We ran DFT (PBEsol) on Au substituting for Si in ilmenite-type ZnSiO3 (R-3) (1 in 8) and found that its net spin magnetisation per cell is 1 μB and its maximum local spin moment is 0.344 μB.
When the (110) surface of W4Mo5 (I4/mmm) (20.0 Å film) is calculated with r2SCAN meta-GGA (remark: doubtful), the electronic DOS in a window of about ±0.2 eV centered on the Fermi energy is 0.563 states/eV per atom.
We ran Hartree-Fock on a neutral sulfur vacancy (V_S) (site 3 of 8) in Cd3Hg2Zn3S8 (P3m1) (48-atom supercell) and found that its calculated largest gap near EF is 7.510 eV and its calculated E_LUMO − E_HOMO is 7.510 eV.
We ran DFT (PBEsol) on an aluminum atom occupying a zinc lattice site (Al_Zn) (next to 12 Zn) in TaZn7 (Fm-3m) (1 out of 28) (remark: doubtful) and found that its electronic DOS in a window of about ±0.4 eV centered on the Fermi energy is 0.328 states/eV per atom.
When Ni7AgAu4In4 (P-43m) is calculated with r2SCAN meta-GGA, the mass per unit volume is 12.31 g/cc, the mean nearest-neighbour distance is 2.648 Å, the length of lattice vector a is 6.198 Å, the average bond length from Ni to its 8 closest atoms is 2.675 Å and the average bond length from Ag to its 8 closest atoms is 2.753 Å.
When a neutral Mg-on-Zr antisite (next to 4 Hf and 8 Zr) in MgHfZr6 (P4/mmm) (32-atom cell, from the pure elements) is calculated with r²SCAN+D3(BJ)+SOC, the E_f is 0.2 eV.
We ran WC on Ni6Co3Cu2Al (Immm) and found that its magnetic moment is 0.6 μ_B/atom.
We ran mBEEF on a neutral magnesium vacancy (V_Mg) (site 4 of 4) in Mg7In4Sn (P-3m1) (48-atom supercell) and found that its electronic DOS in a window of about ±0.4 eV centered on the Fermi energy is 0.354 states/eV per atom.
When a neutral O interstitial in Cs2AuCuSe2 (C2/m) (36-atom cell) is calculated with r2SCAN meta-GGA, the calculated largest gap near EF is 1.605 eV and the calculated E_LUMO − E_HOMO is 1.605 eV.
When TiMo2GaC2 (P63/mmc) is calculated with r²SCAN-L, the electronic DOS in a window of about ±0.4 eV centered on the Fermi energy is 0.448 states/eV per atom.
We ran r2SCAN meta-GGA on a gold atom occupying a copper lattice site (Au_Cu) in CaNi3CuB (P6/mmm) (1 out of 6) and found that its length of lattice vector a is 5.070 Å, its unit-cell parameter c is 6.830 Å, its average distance from the impurity site to the 6 nearest atoms is 2.569 Å and its ΔV/V (per-atom volumes) is 1.518 %.
We ran vdW-DF-cx on NiIn3(100) (P42/mnm) (6.8-Å-thick slab) and found that its electronic DOS in a window of about ±0.2 eV centered on the Fermi energy is 0.721 states/eV per atom.
We ran r2SCAN meta-GGA on a two-dimensional structure of Sn2NiF6 (P-3) (2 monolayers) and found that its electron effective mass m* is 2.30 m_e.
When Y3ZnGa3Ge2 (P-62m) is calculated with DFT (PBEsol), the average volume per atom is 19 Å³ per atom.
When Ge substituting for W in BaWO4 (C2/c) (1 in 4) is calculated with DD-RSH-CAM (remark: doubtful), the calculated largest gap near EF is 5.082 eV.
We ran r2SCAN meta-GGA on a bromine atom occupying an oxygen lattice site (Br_O) (site 1 of 3) in Sr2ZnO3 (Pnma) (1 out of 24) and found that its substitution energy is 4.4 eV.